Computed values

Q: What does PBEsol ΔSCF on r²SCAN+rVV10 geometries give for an O atom (in CO; bonded to C) of the adsorbed product of the step CoCp(CO)2 → Co(C5H5)(CO)* + CO* on bare Ir(111) (coverage 0.98 per nm²) (remark: not checked against measurements; the product may have lower forms)?
A: The core-level O 1s binding-energy shift (relative to O bonded to C in gaseous CoCp(CO)2, after adding the adsorbate-free surface's work function) is -3.17 eV.

Task: estimate the LAK ΔSCF on r²SCAN geometries result for an O atom (neighbours Zn at 1.86 Å (which has 3 O), In at 2.19 Å (5 O), In at 2.28 Å (5 O), In at 2.47 Å (6 O); 3.86 Å from the defect) at an O vacancy (charge 0; the missing O was bonded to 3 In and 1 Ga; nearest metals In at 1.5 Å, In at 1.9 Å, Ga at 2.4 Å, In at 2.8 Å and Zn at 3.2 Å) in amorphous phase of In-Ga-Zn-O with 2:1:1 cation stoichiometry (remark: not checked against measurements; a learned potential made the glass; includes a lasting rearrangement of the glass).
Answer: core-level O 1s binding-energy shift (relative to its element's mean in the defect-free film) 0.32 eV

Q: What does LAK ΔSCF on r²SCAN geometries give for an O atom (of a hydroxyl; neighbours Zn at 2.12 Å (which has 4 O), In at 2.20 Å (5 O), In at 2.27 Å (4 O); H at 0.985 Å; 0.99 Å from the defect) at interstitial H (charge -1; as a hydroxyl; nearest metals In at 2.5 Å, Zn at 2.7 Å, In at 2.7 Å, In at 2.8 Å and Zn at 3.1 Å) in amorphous phase of In-Ga-Zn-O with 3:1:1 cation stoichiometry (remark: a learned potential made the glass; it may ionize in a larger cell; metals trap two of the electrons, and in HSE06 such forms are almost never as stable as charge +1; without the cell's charged background, about 0.2 eV higher per unit of positive charge)?
A: The core-level O 1s binding-energy shift (relative to its element's mean in the defect-free film) is 1.42 eV.

Q: What does LAK ΔSCF on r²SCAN geometries give for an O atom (of a hydroxyl; neighbours In at 2.20 Å (which has 6 O), In at 2.23 Å (6 O), In at 2.27 Å (5 O); H at 0.999 Å; 1.0 Å from the defect) at interstitial H (charge +1; as a hydroxyl; nearest metals In at 2.6 Å, In at 2.6 Å, In at 2.7 Å, Ga at 2.8 Å and Ga at 2.9 Å) in amorphous In-Ga-Zn oxide (In:Ga:Zn = 3:1:2) (remark: a learned potential made the glass; without the cell's charged background, about 0.2 eV higher per unit of positive charge)?
A: The core-level O 1s binding-energy shift (relative to its element's mean in the defect-free film) is 1.47 eV.

Q: What does RPBE ΔSCF on r²SCAN+rVV10 geometries give for an O atom (in Cl2MoO; bonded to Mo, and to Al of the surface) of the adsorbed product of the step MoO2Cl2 → MoOCl2* + O* on bare Al(111) surface (adsorbed at a surface density of 0.91 × 10¹⁴ per cm²) (remark: not checked against measurements; the product may have lower forms)?
A: The core-level O 1s binding-energy shift (relative to O bonded to Mo in gaseous MoO2Cl2, after adding the adsorbate-free surface's work function) is -3.97 eV.

Q: What does PBEsol ΔSCF on HSE06 geometries give for an O atom (bonded to 2 Si at 1.62 to 1.64 Å with an angle of 132°; 3.1 Å from the defect's centre; 2.9 Å into the amorphous SiO2 from the interface) at an O vacancy (charge 0; 0.2 Å into the Si0.75Ge0.25 from the interface) in a stack of SiO2-capped Si0.75Ge0.25(001) pseudomorphically strained to silicon (remark: atoms' shifts narrowly missed their lab check; one small model of the interface; the alloy is an ordered stand-in)?
A: The core-level O 1s binding-energy shift (relative to the same atom without the defect) is 0.03 eV, the initial-state part of the O 1s shift (relative to the same atom without the defect) is 0.10 eV and the final-state (screening) part of the O 1s shift (relative to the same atom without the defect) is -0.07 eV.

Task: estimate the r²SCAN ΔSCF result for an O atom (bonded to 1 Ti at 2.06 Å, 2 Hf at 2.14 to 2.21 Å and 1 La at 2.48 Å; bonded to the added La; 2.1 Å into the amorphous HfO2 from the electrode's outer plane) at La on Hf's site (2.9 Å into the amorphous HfO2 from the electrode's outer plane) in a stack of a-HfO2/a-SiO2 between TiN(001) electrodes with 1.7 extra O atoms per nm² (remark: atoms' shifts narrowly missed their lab check; one small model of the interface; includes a wider rearrangement of the stack).
Answer: core-level O 1s binding-energy shift (relative to the same atom without the defect) -0.44 eV

Q: What does PBEsol ΔSCF on HSE06 geometries give for an O atom (bonded to 2 Hf at 1.93 to 1.95 Å with an angle of 118°; 0.4 Å into the orthorhombic HfO2 from the interface) in a stack of o-HfO2(100)/a-SiO2 heterostructure (remark: atoms' shifts narrowly missed their lab check; one small model of the interface)?
A: The core-level O 1s binding-energy shift (relative to the mean line inside the orthorhombic HfO2) is -0.70 eV, the initial-state part of the O 1s shift (relative to the mean line inside the orthorhombic HfO2) is -0.75 eV and the final-state (screening) part of the O 1s shift (relative to the mean line inside the orthorhombic HfO2) is 0.05 eV.